{"formula": "frohbergite (FeTe₂)", "case": "(1 1 0)-oriented surface, t_film = 11.9 Å", "xc": "DFT (LDA)", "remark": "doubtful", "electronic DOS in a window of about ±0.2 eV centered on the Fermi energy [states/eV per atom]": 0.971}
{"formula": "CV2", "case": "(10-10) film, about 10 Å thick", "xc": "SCAN", "electronic DOS in a window of about ±0.2 eV centered on the Fermi energy [states/eV per atom]": 0.696}